r2SCAN gives TiAuIn (F-43m) (+1% biaxial strain in the (001) plane) a volume of 21.0 Å³/atom. r2SCAN gives Mg3Zn3S2Se2Te2 (P1) a volume of 25.3 Å³/atom. B3LYP+SOC gives Cd2Ge2AsP2Sb (C2) a volume of 26.5 Å³/atom. r2SCAN gives Hf3ZrSn2 (P-4m2) (-1% biaxial strain in the (001) plane) a volume of 22.2 Å³/atom.